compound  symmetry  method  remark  result
gallium sesquitelluride  #9  r2SCAN+rVV10 and r2SCAN  signs depend on the cell's orientation  e11 -0.16 C/m2; e12 0.06 C/m2; e13 -0.01 C/m2; e15 -0.06 C/m2; e24 0.07 C/m2; e26 0.02 C/m2
strontium tungsten nitride SrWN3  #1  r2SCAN  signs depend on the cell's orientation  e11 -0.92 C/m2; e12 0.23 C/m2; e13 0.04 C/m2; e14 0.17 C/m2; e15 0.49 C/m2; e16 -0.76 C/m2
lutetium yttrium oxide Lu3Y13O24  #5  r2SCAN  signs depend on the cell's orientation  e34 0.03 C/m2; e36 -0.01 C/m2
half-Heusler VCoGe  -  r2SCAN  signs depend on the cell's orientation  e14 -1.66 C/m2
calcium monoaluminate  #4  r2SCAN  signs depend on the cell's orientation  e14 -0.06 C/m2; e16 -0.18 C/m2; e21 -0.14 C/m2; e22 -0.95 C/m2; e23 -0.22 C/m2; e25 0.08 C/m2
Ag2B2SeS3  #5  r2SCAN  signs depend on the cell's orientation  e34 0.20 C/m2; e36 0.16 C/m2
ZnIn2Te3Se  #1  r2SCAN+rVV10 and r2SCAN  signs depend on the cell's orientation  e11 -0.02 C/m2; e12 0.00 C/m2; e13 -0.01 C/m2; e14 -0.12 C/m2; e15 -0.02 C/m2; e16 -0.01 C/m2
MgZn2IrO6  R3  r2SCAN and HSE06  signs depend on the cell's orientation  e11 -0.67 C/m2; e14 0.03 C/m2; e15 0.16 C/m2; e22 -0.37 C/m2; e31 0.42 C/m2; e33 -0.70 C/m2
niobium oxide Nb3O5  #9  PBEsol+U  signs depend on the cell's orientation  e31 0.33 C/m2; e32 0.23 C/m2; e33 0.23 C/m2; e35 0.22 C/m2
Cu3TaTeSe2S  #8  r2SCAN  signs depend on the cell's orientation  e11 0.08 C/m2; e12 0.02 C/m2; e13 0.06 C/m2; e15 -0.10 C/m2; e24 0.11 C/m2; e26 -0.02 C/m2
Al2Te2Se  #44  r2SCAN+rVV10 and r2SCAN  signs depend on the cell's orientation  e15 0.12 C/m2; e24 0.24 C/m2; e31 0.10 C/m2; e32 0.08 C/m2; e33 0.06 C/m2
Pb2Se5  P1  r2SCAN+rVV10 and r2SCAN  signs depend on the cell's orientation  e11 1.90 C/m2; e12 0.74 C/m2; e13 0.83 C/m2; e14 -0.03 C/m2; e15 0.02 C/m2; e16 -0.54 C/m2